{"compound": "body-centered cubic barium", "method": "DFT (PBEsol)", "Poisson's ratio (Hill)": 0.222, "longitudinal wave speed cL in a polycrystal [km s⁻¹]": 2.122, "speed of sound (shear waves, polycrystal) [km s⁻¹]": 1.269, "θD^el [K]": 107.9, "measured": "Poisson's ratio = 0.276 (bcc (A2)), longitudinal speed of sound = 2080 m/s (bcc, 293 K), transverse speed of sound = 1160 m/s (W type (bcc)), Debye temperature = 110 K (approximate value)"}